Calculated properties

formula	space group	case	theory	result	measured
4H-SiC	-	+4.5% shear strain between [1-100] and [11-20]	GFN1-xTB (tight binding)	theoretical energy band gap 2.21 eV	unstrained SiC (4H, P63mc): band gap = 3.2 eV (298 K)
YAgAl	#62	-	r²SCAN	average volume per atom 21.4 Å^3/atom	-